Calculated properties

According to B2GP-PLYP-D3(BJ)//ωB97X-D3(BJ), gaseous TiO(OH)⁻ (triplet, anion of: hydroxooxotitanium) (remark: the singlet is spin-contaminated, so the true gap may differ much; a ground state's spin is unsure) has a singlet–triplet electronic energy gap (E$_S$ − E$_T$) of 0.05 eV.